Formula & Case & Functional & Remark & Result \\
\hline
amorphous In-Ga-Zn oxide (In:Ga:Zn = 1:3:6) & Ga atom (neighbours O at 1.81, 1.84 and 1.90 Å; nearest metal Ga at 2.73 Å; 1.64 Å from the defect) with the most spin in its sphere at an O vacancy (charge +1; the missing O was bonded to 2 Ga and 1 Zn; nearest metals Ga at 1.6 Å, Ga at 1.8 Å, Zn at 2.5 Å, Ga at 3.4 Å and Zn at 3.5 Å) & LAK on r2SCAN geometries & not checked against measurements; a learned potential made the glass; the isotropic part lacks core polarization; this form is never the stable one in HSE06 & isotropic ⁶⁹Ga hyperfine coupling 950 MHz; principal ⁶⁹Ga hyperfine value (smallest in size) 882 MHz; principal ⁶⁹Ga hyperfine value (middle in size) 886 MHz; principal ⁶⁹Ga hyperfine value (largest in size) 1083 MHz \\
gaseous GaMe(NiPr2)⁺ & singlet, cation of: (diisopropylamido)(methyl)gallium & ωB97X-D3(BJ) & - & zero-point energy 6.320 eV \\